DFT results

Crystal & Symmetry & System & Theory & Remark & Result \\
\hline
Ta$_{2}$CrWN$_{2}$ & P4mm & - & DFT (r2SCAN) & - & density of states within about 0.4 eV of the Fermi level 0.297 states/eV per atom; shear modulus (Hill average) 192.4 GPa; Young's modulus (Hill average) 483.5 GPa; energy of mixing from TaCrN and TaWN in the P4/nmm structure -10.29 meV/atom; Poisson's ratio (Hill average) 0.256; longitudinal speed of sound in a polycrystal 6.298 km/s \\
FeMn$_{2}$Pd$_{2}$Ni$_{3}$ & P2/m & - & DFT-PBEsol & not the ground state & computed band gap 0.00 eV \\
BeHgZnTe$_{3}$(010) surface & Imm2 & 6.4 Å film & MS1 & - & electron affinity 3.76 eV \\
Hf2Ni12Si7 & P-3 & Ge substituting for Si (6-fold site), 1 in 14 & hybrid DFT (HSE06) & doubtful: it includes the strain energy of another functional's geometry & substitution energy 0.40 eV \\
Ba$_{2}$Se$_{3}$ & P-1 & - & hybrid DFT (HSE06) & - & computed smallest direct gap 2.237 eV \\
GaAl$_{2}$Sb$_{3}$ & P2 & Si$_{Al}$ (site 1 of 3), 1 in 8 & DFT (r2SCAN) & - & computed widest gap near the Fermi level 0.647 eV; computed gap between filled and empty levels 0.000 eV \\
SrLaCo(001) surface & Cmcm & 5.9 Å film & hybrid DFT (HSE06) & - & work function 2.38 eV \\
calcite-type ytterbium borate & - & Ga$_{B}$, 1 in 8 & TPSS & doubtful: it includes the strain energy of another functional's geometry & substitution energy 2.83 eV \\
Pt$_{5}$PdSe$_{12}$ & C2/m & - & HSE06+D3(BJ) & - & density of states within about 0.4 eV of the Fermi level 0.104 states/eV per atom \\
AgTl$_{2}$AsSe$_{4}$ & P1 & Hg$_{Ag}$, 1 in 4 & hybrid DFT (HSE06) & - & computed widest gap near the Fermi level 1.443 eV; computed gap between filled and empty levels 0.000 eV \\
Be$_{2}$MgZnGe$_{4}$N$_{8}$ & Pm & - & vdW-DF2 & doubtful: it includes the strain energy of another functional's geometry & formation energy -0.32 eV/atom \\
Nb$_{4}$FeP & P4/mcc & Nb$_{Fe}$ (q = 0), 24-atom cell & DFT (r2SCAN) & - & density of states within about 0.4 eV of the Fermi level 0.935 states/eV per atom \\
K$_{2}$VBr$_{6}$(001) surface & C2/m & 11.8 Å film & TASK & - & ionization energy 6.09 eV \\
KAuGa$_{2}$Te$_{4}$ & I-4 & - & DFT (r2SCAN) & - & computed band gap 0.00 eV \\
WIr3Co2 & C2/m & (110) surface, 10.1 Å film & DFT-PBEsol & - & net magnetic moment 0.44 μB/atom \\
Au$_{5}$Cu$_{4}$(001) surface & I4/mmm & 3.6 Å film & EAM (force field) & - & surface energy 1.33 J/m2 \\
Sc$_{6}$Pd$_{5}$In & C2/m & - & rev-vdW-DF2 & - & density of states within about 0.4 eV of the Fermi level 0.750 states/eV per atom \\
AgCu2AlIn3 & Amm2 & - & DFT (r2SCAN) & - & density of states within about 0.4 eV of the Fermi level 0.352 states/eV per atom \\
Ag$_{4}$SiGeS$_{6}$ & Cm & - & evGW0@r2SCAN & - & onset of strong absorption (10 per μm) 2.938 eV; reflectance at 589 nm 20.47 %; refractive index at 589 nm 2.652; extinction coefficient at 589 nm 0.000; refractive index at 193 nm 2.539; extinction coefficient at 193 nm 1.469 \\
TaPd$_{2}$(100) surface & Immm & 7.1 Å film & DFT (r2SCAN) & - & surface energy 2.36 J/m2 \\
HfPtNi$_{4}$ & F-43m & Mn$_{Ni}$, 1 in 16 & DFT (r2SCAN) & - & density of states within about 0.4 eV of the Fermi level 0.879 states/eV per atom; spin polarisation near the Fermi level -27.57 %; net spin moment of the cell 7.221 μB; largest spin moment on one atom 3.467 μB \\
La2RuFeSi4 & Amm2 & (010) surface, 10.5 Å film & hybrid DFT (HSE06) & doubtful & work function 3.64 eV \\
Sc8Se & P-62m & - & DFT-PBEsol & - & volume 22.4 Å³/atom \\
MgCd3Te4 & Pm & In substituting for Cd (site 3 of 3), 1 in 12 & mBJ & doubtful: the moment doesn't fit the electron count, so bands are partly filled on this k-mesh & net spin moment of the cell 0.750 μB; largest spin moment on one atom 0.213 μB \\